Computed values

According to r2SCAN+rVV10, KCeTe4 (space group P4/nbm, #125) has an opposite-spin valence band edge below the VBM of 0.01 eV and an E_CBM(opposite spin) − E_CBM of 0.12 eV. At the r2SCAN+rVV10 level, C6H14ClGdN10O7 (space group P-1, #2) shows an opposite-spin valence band edge below the VBM of 0.01 eV and an E_CBM(opposite spin) − E_CBM of 0.17 eV. According to r2SCAN+U, TlCuGaF6 (space group C2) has an opposite-spin valence band edge below the VBM of 0.01 eV and an E_CBM(opposite spin) − E_CBM of 2.43 eV. According to r2SCAN+U, Cs2KU2Si4O14 (space group P2/m, #10) has an opposite-spin valence band edge below the VBM of 1.09 eV and an E_CBM(opposite spin) − E_CBM of 0.19 eV. According to r2SCAN+U, Na2NpPuCl8 (space group P2/m, #10) has an opposite-spin valence band edge below the VBM of 0.56 eV and an E_CBM(opposite spin) − E_CBM of 1.29 eV. According to r2SCAN+rVV10, C13H13Cl2CuN3OS (space group P-1, #2) has an opposite-spin valence band edge below the VBM of 0.01 eV and an E_CBM(opposite spin) − E_CBM of 1.68 eV. According to r2SCAN+U, BaMgCrF7 (space group P2_1/c, #14) has an opposite-spin valence band edge below the VBM of 1.46 eV and an E_CBM(opposite spin) − E_CBM of 0.91 eV. At the r2SCAN+U level, Bi2NiTcO6 (space group P2_1/c, #14) shows an opposite-spin valence band edge below the VBM of 0.93 eV and an E_CBM(opposite spin) − E_CBM of 0.73 eV. According to r2SCAN+rVV10, Rb3LiPu2S6 (space group C2/m, #12) has an opposite-spin valence band edge below the VBM of 0.78 eV and an E_CBM(opposite spin) − E_CBM of 1.30 eV. At the r2SCAN+U level, Rb2U3NpO12 (space group C2/m, #12) shows an opposite-spin valence band edge below the VBM of 0.29 eV and an E_CBM(opposite spin) − E_CBM of 0.01 eV. According to r2SCAN+U, KV6O11 (space group P2_1, #4) has an opposite-spin valence band edge below the VBM of 2.19 eV and an E_CBM(opposite spin) − E_CBM of 0.78 eV. According to r2SCAN+U, dorallcharite (TlFe3(SO4)2(OH)6) has an opposite-spin valence band edge below the VBM of 0.09 eV and an E_CBM(opposite spin) − E_CBM of 0.19 eV. At the r2SCAN+rVV10 level, C8H16Au2N8Ni (space group C2/m) shows an opposite-spin valence band edge below the VBM of 0.72 eV and an E_CBM(opposite spin) − E_CBM of 0.02 eV. According to r2SCAN+U, SrV3(BO3)4 (space group P1) has an opposite-spin valence band edge below the VBM of 1.70 eV and an E_CBM(opposite spin) − E_CBM of 1.76 eV. According to r2SCAN meta-GGA, Eu2GeO4(CO3) (space group P-1) has an opposite-spin valence band edge below the VBM of 0.15 eV and an E_CBM(opposite spin) − E_CBM of 3.94 eV. According to r2SCAN+U+rVV10, NiMn3O8 (space group R-3m) has an opposite-spin valence band edge below the VBM of 0.16 eV and an E_CBM(opposite spin) − E_CBM of 0.31 eV. According to r2SCAN+rVV10, IrO(Se2O5)(SeO3) (space group Cc, #9) has an opposite-spin valence band edge below the VBM of 0.03 eV and an E_CBM(opposite spin) − E_CBM of 0.51 eV. According to r2SCAN meta-GGA, Li2Hg2IrO6 (space group C2/m) has an opposite-spin valence band edge below the VBM of 0.57 eV and an E_CBM(opposite spin) − E_CBM of 0.30 eV. At the r2SCAN+U level, Rb2UCl6 (space group C2/m) shows an opposite-spin valence band edge below the VBM of 1.64 eV and an E_CBM(opposite spin) − E_CBM of 0.92 eV. At the r2SCAN+U level, CsKNpCl6 (space group P-31c) shows an opposite-spin valence band edge below the VBM of 0.49 eV and an E_CBM(opposite spin) − E_CBM of 0.66 eV. According to r2SCAN+rVV10, K2La2PaS6 (space group C2/m) has an opposite-spin valence band edge below the VBM of 2.29 eV and an E_CBM(opposite spin) − E_CBM of 0.08 eV. At the r2SCAN+U level, Y2VO5 (space group P2_12_12_1, #19) shows an opposite-spin valence band edge below the VBM of 1.60 eV and an E_CBM(opposite spin) − E_CBM of 0.73 eV. At the r2SCAN+U level, Cs2UF6 (space group Immm, #71) shows an opposite-spin valence band edge below the VBM of 3.33 eV and an E_CBM(opposite spin) − E_CBM of 0.93 eV. According to r2SCAN+U, GaCrTaO6 (space group P4_2nm, #102) has an opposite-spin valence band edge below the VBM of 0.25 eV and an E_CBM(opposite spin) − E_CBM of 1.76 eV.